First-principles data

r²SCAN+rVV10 gives Hf$_{3}$TiC$_{2}$Si$_{2}$ (P3m1) an E$_{form}$ of -0.87 eV atom⁻¹.